DFT results

scalar-relativistic MP2 run on an isolated pair of neutral Ag and I atoms, lowest electronic state found, classical scattering by the repulsive part of the potential, by centre-of-mass energy (remark: not checked against measurements; less sure, as one determinant describes the pair poorly) finished: elastic momentum-transfer cross section Qm at 300 eV = 3.56 Å²
HSE06 run on interstitial H near the interface of nitrided SiO2 on 4H-SiC(11-20), 5.3 Å into the 4H-SiC from interface 2, bonded to 1 C + 1 Si at charge +1, bonded to 4 Si at charge -1 (remark: one site in one model; this method missed its lab check) finished: isotropic 1H hyperfine parameter at the most spin-polarized atom in charge state 0 = 1057.1 MHz
PBEsol on rescaled r2SCAN geometries run on Rh in Fm3̄m, No. 225, substrate-free layer, 1.14 nm thick, parallel to the (100) plane, 6 atomic layers thick, top surface covered by an ordered fluorine overlayer at 6.9 atoms nm⁻² (remark: not checked against measurements) finished: energy of adsorption per fluorine atom from 1/2 F₂, negative when bound, neglecting zero-point vibrations = -2.82 eV
HSE06 (partly with r2SCAN force constants) + T-matrix and Boltzmann transport run on diamond-cubic Ge in Fd3̄m, No. 227, zinc at an interstitial site, neutral charge state (remark: the same calculation in r2SCAN missed its lab check; from a small supercell, whose images affect the defect strongly) finished: defect density threshold for 10% suppression of κph at T = 300 K = 9.3e+18 per cm³, defect density threshold for 50% suppression of κph at T = 300 K = 2e+20 per cm³
PBE0-D3(BJ) run on gaseous BHBr2 finished: d(B-Br) = 1.89 Å, d(B-H) = 1.19 Å
RPBE + a wind-force scattering model run on Nb in Im3̄m, No. 229, exchange of a solute Al atom with a neighboring Nb vacancy, 2.86 Å hop along (0.5, 0.5, 0.5) in fractional coordinates (remark: the same calculation in r2SCAN missed its lab check; its sign is often wrong in transition metals) finished: wind effective valence times resistivity, K, with the current parallel to the atomic jump (negative sign for a wind force along the electron flow) = 65 μΩ·cm
r2SCAN run on amorphous In-Ga-Zn oxide (In:Ga:Zn = 3:1:2), O atom (bonded to 3 In and 1 Zn; 2.91 Å from the defect) at interstitial H (charge -1; as H on metal; nearest metals Zn at 1.8 Å, In at 1.9 Å, In at 2.8 Å, Zn at 3.1 Å and Ga at 3.3 Å) (remark: such values missed their lab check; a learned potential made the glass; usually not the lowest form at this charge) finished: ¹⁷O C_Q = -2.83 MHz, EFG tensor asymmetry = 0.54
LAK on r2SCAN geometries run on low-density a-InGaZnO₄ model with ρ = 4.75 g·cm⁻³, In atom (bonded to 5 O; 3.34 Å from the defect) at an O vacancy holding two H (charge 0; as two H on metals; the missing O was bonded to 2 In and 1 Ga; nearest metals Ga at 1.9 Å, In at 2.3 Å, In at 2.3 Å, In at 3.5 Å and Zn at 4.0 Å) (remark: such values missed their lab check, which had only other elements; a learned potential made the glass) finished: ¹¹⁵In nuclear quadrupole coupling constant (C_Q) = 356 MHz